Computed values

According to r2SCAN+rVV10, Ba2Bi2S5 (C2/m) has an rms displacement u<sub>rms</sub> of S along [100] at T = 298 K of 0.115 Å, a √⟨u_b²⟩ of S at 298 K of 0.121 Å and an rms vibrational amplitude of sulfur in the c direction at 298 K of 0.131 Å.